{"compound": "Si2N2O", "system": "recoil event initiated on the oxygen sublattice, single 15.7 eV recoil event, 200-atom sinoite supercell with a > b > c at 0 K, struck atom 2-fold coordinated by Si, momentum along [-0.15 1 0.99], at 64° to the direction of a bonded atom, initial line of flight passing 0.7 Å from the O atom 3.3 Å ahead", "method": "r²SCAN molecular dynamics", "d_min(O–Si) reached in the cell [angstrom]": 1.49, "minimum Si–Si pair separation r_min attained in the simulation box [angstrom]": 2.34}
{"compound": "electron-induced heterolytic dissociation NbF5(PH3) → NbF5⁻ + PH3⁺ in the gas phase", "method": "CCSD(T)//ωB97X-D3(BJ)", "remark": "not checked against measurements", "minimum energy thermochemically required for the reaction at 0 K [eV]": 8.43}
{"compound": "one N atom on free-standing monolayer h-BN with a four-atom hole (one N and its three neighbours) whose 6 rim atoms each carry one H", "system": "at its landing site", "method": "r²SCAN+rVV10", "remark": "bonds of the sheet break open", "calculated electronic bandgap at the Gamma point (periodic sheet, 74 atoms) [eV]": 1.69}
{"compound": "Q³ α-cristobalite SiO2(101) surface (4.9 SiOH nm⁻²)", "system": "band of the Si-O stretch of O bonded to In and Si (one mode per cell) at the reacting site after the step In-O-H* + HfCl4 → In-O-HfCl3* + HCl (earlier: InMe3 binds at O-H and loses Me as CH4, then H2O replaces the grafted group's Me with OH, releasing CH4 (twice)), 1.6 nm² surface cell", "method": "r²SCAN+rVV10", "remark": "not checked against measurements; the product may have lower forms", "integrated IR absorption intensity per cell, polarised along the surface normal [km/mol]": 160}
{"compound": "Si2H6* → SiH3SiH2* + H* on Si-terminated TaSi2(10-12) with 11.8 Si/nm² preadsorbed", "system": "supercell area of 1.53 nm²", "method": "r²SCAN+rVV10//rev-vdW-DF2", "remark": "not checked against measurements", "energy of reaction with all species adsorbed separately [eV]": -1.46}
{"compound": "Si–Si bond oxidation in Si(SiH3)(OH)2-SiH3 (Si cluster model) by aqueous HO2⁻", "system": "1 further explicit water, etchant at 1 mol/L, an alternative to the lowest path found, multistep oxidation", "method": "ωB97M-V/SMD//B3LYP-D4", "remark": "this method missed its lab check; with so few waters the barrier may be far off", "overall free-energy barrier ΔG‡ (25 °C, largest climb from the reactants or any earlier minimum) [kJ mol⁻¹]": 30.7}
{"compound": "RuF5 + SiH3N(CH3)2 → Ru(N(CH3)2)F4 + SiH3F (ligand exchange, gas phase)", "method": "transition-state theory with Eckart tunneling on PBE0-D3(BJ)//ωB97X-D3(BJ)", "remark": "not checked against measurements; in ωB97M-V at 300 °C it's limited by collisions, so only an upper bound; needs a change of spin, so may be far slower; overstated, as the saddle lies below the reactants", "log10 k at 100 °C (quartet path, high-pressure limit, k in cm³ molecule⁻¹ s⁻¹)": -9.5, "log10 k at 200 °C (quartet path, high-pressure limit, k in cm³ molecule⁻¹ s⁻¹)": -9.5, "log10 k at 300 °C (quartet path, high-pressure limit, k in cm³ molecule⁻¹ s⁻¹)": -9.4, "log10 k at 400 °C (quartet path, high-pressure limit, k in cm³ molecule⁻¹ s⁻¹)": -9.4}
{"compound": "a-InZnO (In:Zn = 1:2)", "system": "O atom (bonded to 1 In and 3 Zn; 3.06 Å from the defect) at an O vacancy (charge +2; the missing O was bonded to 2 In and 2 Zn; nearest metals In at 2.4 Å, Zn at 2.5 Å, Zn at 2.7 Å, In at 2.8 Å and Zn at 2.9 Å)", "method": "HSE06 on r²SCAN geometries", "remark": "such values missed their lab check; a learned potential made the glass; includes a lasting rearrangement of the glass", "¹⁷O quadrupolar coupling constant C_Q [MHz]": -2.73}
{"compound": "the reaction Ir(acac)(CO)2* → Ir(CH3C(O)CC(CH3)O)(CO)2* + H* on Ir(211) precovered with 5.5 H per nm²", "system": "1.82 nm² cell, acac: acetylacetonate", "method": "RPBE//rev-vdW-DF2", "remark": "an adsorbed state may be short-lived; the barrier may be far too high, as the path may not begin at the reactant's lowest pose", "activation energy (Ea) relative to the adsorbed reactant state [eV]": 0.64}
{"compound": "CH2CHCHC* dissociating to CHCHCHC* + H* on Al/Cu-terminated θ-CuAl2(101)", "method": "rev-vdW-DF2", "remark": "not checked against measurements; the surface itself rearranges", "energy of reaction with all species adsorbed separately [eV]": 0.30}
{"compound": "gas-phase protolysis Nb((CH3)3CN)(N(CH3)2)3 + (CH3)2NNH2 → Nb(CH3N(CH3)NH)((CH3)3CN)(N(CH3)2)2 + HN(CH3)2", "method": "ωB97X-D3(BJ)", "298 K reaction entropy at 1 bar [J/(mol K)]": -15.6, "zero-point energy correction to the reaction enthalpy [kJ mol⁻¹]": 1.4}
{"compound": "h-BN", "space_group": "P63/mmc", "system": "Mg on B's site next to N on B's site, at the measured lattice, charge 0, spin 1/2, about C1 symmetry, nucleus: N with 1 N at 1.41 Å and 2 B at 1.46 to 1.54 Å, 1.41 Å from the atom with the most spin", "method": "DFT-HSE06", "¹⁴N HFC principal value Aii (lowest in magnitude) [MHz]": -4.28, "¹⁴N HFC principal value Aii (second largest in magnitude) [MHz]": -4.76, "¹⁴N hyperfine A-tensor eigenvalue with the largest absolute value [MHz]": 7.91, "core contribution to A_iso(¹⁴N) [MHz]": -3.04}
{"compound": "interstitial O near the Al2O3–In0.5Ga0.5As(001) interface (As-terminated In0.5Ga0.5As)", "system": "0.2 Å into the In0.5Ga0.5As from interface 1, the upper As-terminated (001) face of In0.5Ga0.5As against Al2O3, bonded to 1 Al + 1 As at charge +2, bonded to 1 Al + 1 As at charge 0", "method": "HISS", "remark": "one site in one model; one charge is only metastable; includes a wider rearrangement of the stack; the same calculation in HSE06 missed its lab check", "(+2/+1) charge transition level above the VBM of In0.5Ga0.5As [eV]": -0.16, "(+2/0) charge transition level above the VBM of In0.5Ga0.5As [eV]": -0.10, "(+1/0) charge transition level above the VBM of In0.5Ga0.5As [eV]": -0.03}
{"compound": "amorphous Ga-Zn oxide (Ga:Zn = 1:2)", "system": "O atom (bonded to 1 Ga and 2 Zn; 3.34 Å from the defect) at an O vacancy with one H 4.0 Å away (charge -1; as H on metal; the missing O was bonded to 1 Ga and 2 Zn; the metals nearest to the vacant site are Zn at 1.4 Å, Zn at 1.7 Å, Ga at 2.1 Å, Ga at 3.1 Å and Zn at 3.2 Å)", "method": "DFT-r2SCAN", "remark": "not checked against measurements; a learned potential made the glass; metals trap two of the electrons, and in HSE06 such forms are almost never as stable as charge +1; without the cell's charged background, about 0.2 eV higher per unit of positive charge; with the core hole its sign may differ", "initial-state chemical shift of the O 1s binding energy from its mean in the defect-free film [eV]": -0.39, "change in the atom's initial-state O 1s binding energy on introducing the defect [eV]": -0.08}
{"compound": "Ge dangling bond (backed by three O) with Sb in place of the Ge near the interface of GeO2 on Ge(001)", "system": "3.6 Å into the a-GeO2 from interface 2", "method": "DFT-r2SCAN", "remark": "one site in one model; a nearby site is lower; a lower state of another sort isn't counted; not checked against measurements", "passivation reaction energy (negative if exothermic) exchanging atoms with rhombohedral Sb and Ge (Fermi level at mid-gap of Ge) [eV]": -0.66}
{"compound": "the reaction CH3CHCH2* → CH3CHCH* + H* on Si/Ti-terminated Ti5Si3(0001)", "method": "optB88-vdW//rev-vdW-DF2", "remark": "not checked against measurements; the program warned about an electronic state", "energy of reaction with all species adsorbed separately [eV]": -1.07}
{"compound": "formation of Nb((CH3)3CNH)(N(CH3)2)3(CH3O) from Nb((CH3)3CN)(N(CH3)2)3 and CH3OH in the gas phase", "method": "PBE0-D3(BJ)//ωB97X-D3(BJ)", "remark": "not checked against measurements", "enthalpy of reaction at 298 K [kJ mol⁻¹]": -70.8}
{"compound": "one F atom replacing one O atom in amorphous In-Ga-Zn oxide (In:Ga:Zn atomic ratio 3:1:1)", "system": "site: O, original neighbors: Zn 1.96 Å, Zn 2.06 Å, In 2.08 Å, Zn 2.14 Å", "method": "HISS", "remark": "a learned potential made the glass; not checked against measurements; one site in one model", "Fermi level, counted upwards from the conduction band minimum, at which the ion takes two electrons and parts into a neutral O vacancy and a distant ion (charge +1) [eV]": 0.71}
{"compound": "clean silicon (100) surface with buckled dimers in a p(2×2) arrangement", "system": "etch step CF3I(g) → CF3 (on 1 Si) + I (on 1 Si) (CF3I breaking its C-I bond), cell area 1.18 nm²", "method": "transition-state theory on r²SCAN+rVV10", "remark": "not checked against measurements", "log10 of the reaction rate per free site in s⁻¹ from the gas phase at 1 Torr and 600 °C": 4.1, "common logarithm of the rate coefficient in s⁻¹ for crossing the barrier from the adsorbed state at 25 °C": 7.9, "common logarithm of the rate coefficient in s⁻¹ for crossing the barrier from the adsorbed state at 250 °C": 10.1, "common logarithm of the rate coefficient in s⁻¹ for crossing the barrier from the adsorbed state at 600 °C": 11.3}
{"compound": "Ti-site Sn in amorphous TiB2", "system": "site-averaged", "method": "PBEsol on r²SCAN geometries", "remark": "not checked against measurements; a learned potential made the glass", "substitutional formation energy referenced to bulk Sn and bulk Ti [eV]": 4.13}
{"compound": "Si0.5Ge0.5(100)-(2×1), with one H on each dimer atom, then modified (H replaced by Cl: 1.6 per nm²)", "system": "recoil ejection of SiCl from the surface, kick along the outward normal to the group SiCl as a whole, which has 3 Si-Ge bonds to the surface and whose Si lies 1.94 Å below the highest atom, 1.22 nm² cell at 0 K, one trajectory after a recoil of 8.05 eV", "method": "r²SCAN molecular dynamics", "attractive force drawing SiCl back to the surface after 128.97 fs [eV/Å]": 0.67, "attractive force drawing SiCl back to the surface after 166.37 fs [eV/Å]": 0.40}
{"compound": "bare tetragonal SrTiO3(001), SrO-ended", "system": "ordered monolayer of the sulfonic acid C18H38O3S (R-SO3H → RSO3* + H*, R = octadecyl, H* on a surface anion), 4.95 molecules per nm², 3 per cell", "method": "rev-vdW-DF2", "remark": "this kind of calculation missed its lab check", "d_SAM (top uncoated-surface atom to top adsorbate atom, excl. H) [angstrom]": 22.9}
{"compound": "cubic Y2O3", "system": "Cu-for-Y substitution, Y site type: 6 × O at mean 2.28 Å, spin polarization 2 μB at q = 0 and 1 μB at q = -1, metastable minimum used for q = -1", "method": "DFT-r2SCAN", "remark": "such values missed their lab check", "spectral width of the emission at T = 0 K (e⁻ capture, initial q = 0) [eV]": 0.47}
{"compound": "clean Al(111) slab", "system": "etch step CF4(g) → CF2 (on 1 Al) + 2 F (each on 1 Al) (CF4 breaking its C-F bond), 1.10 nm² supercell", "method": "rev-vdW-DF2//r²SCAN+rVV10", "remark": "not checked against measurements", "activation barrier relative to the adsorbed state [eV]": 1.08, "transition-state energy vs. reactants at infinite separation [eV]": 0.94, "backward reaction barrier [eV]": 2.88, "Ea,overall (largest rise from any state to a later one) [eV]": 1.08}